First-principles data

With DFT (LDA), we obtain for Sr2FeAlO6 in P4/mmm, no. 123 a GBT spin-spiral twist rate of 0 ° per nm.